TaW₂Mo (No. 10)
functional: r2SCAN meta-GGA
electronic DOS in a window of about ±0.2 eV centered on the Fermi energy: 0.348 states/eV per atom
avg. Fermi velocity v_F: 7.861 10⁵ m/s

Mn₂In₂Al (No. 64)
functional: DFT (PBE)
lattice parameter along the a axis: 5.554 Å
b lattice parameter: 18.62 Å
lattice constant c: 6.755 Å

HfZrO₄ (No. 88), uniaxially strained by +1.5% along [001]
functional: r2SCAN meta-GGA
lattice parameter along the a axis: 5.059 Å
lattice constant c: 10.56 Å
ρ: 8.204 g/cm3
⟨d_NN⟩: 2.046 Å
shortest O nearest-neighbour distance: 2.040 Å
longest O bond length in the first coordination shell: 2.077 Å

ilmenite CdSnO3 (R-3)
functional: DFT (PBEsol)
electron effective mass: 0.17 m_e

ScLuGa₂O₆ (No. 164)
functional: DFT (PBE)
ρ: 6.429 g/cm3
⟨d_NN⟩: 2.005 Å
lattice parameter along the a axis: 3.390 Å
lattice constant c: 11.82 Å
mean bond length between the Ga site and its 5 nearest neighbours: 1.957 Å

diamond-cubic Ge
functional: DFT (PBEsol)
remark: without LO-TO splitting
ω_max(Γ): 286 1/cm
measured: highest zone-centre phonon = 300.7 cm⁻¹ (diamond, single crystal, 298 K, Raman scattering)

VO₂(R), input structure in space group P21/c
functional: DFT (PBE)
ρ: 4.612 g/cm3
⟨d_NN⟩: 1.923 Å
lattice parameter along the a axis: 4.586 Å
lattice constant c: 2.840 Å
minimum V–neighbor distance d_min: 1.923 Å
measured: density = 4.65 g/cm³ (C4 (rutile type)), a = 4.54 Å (rutile, X-ray diffraction)

Zn5Se2Te3 (Cm)
functional: DFT (PBE)
m_h* (harmonic average over directions): 0.185 m_e